{"formula": "Sr5Ag4Al", "sg": "P4/mmm", "xc": "DFT-PBEsol", "ΔEf [eV per atom]": -0.19}
{"formula": "Al₂As₃In₄Sb₃", "sg": "Pmm2", "xc": "PET-OMAD-S (machine-learned potential)", "ΔEf [eV per atom]": -0.15}
{"formula": "AlB₂Cu₂", "sg": "Cmmm", "xc": "WC", "remark": "doubtful: it includes the strain energy of another functional's geometry", "ΔEf [eV per atom]": 0.19}
{"formula": "fresnoite (Ba₂O₈Si₂Ti)", "xc": "MACE-MPA-0 (machine-learned potential)", "ΔEf [eV per atom]": -3.18}
{"formula": "WMoO5", "sg": "I4mm", "xc": "DFT-PBE", "ΔEf [eV per atom]": -1.87}
{"formula": "GeNi", "sg": "P6₃/mmc", "xc": "DFT-PBE", "remark": "doubtful: it includes the strain energy of another functional's geometry", "ΔEf [eV per atom]": -0.27}
{"formula": "CaHfO₆PbSn", "sg": "F4̄3m", "xc": "MACE-MPA-0 (machine-learned potential)", "ΔEf [eV per atom]": -2.48}
{"formula": "YGeVO5", "sg": "P-1", "xc": "PBE+U", "ΔEf [eV per atom]": -2.88}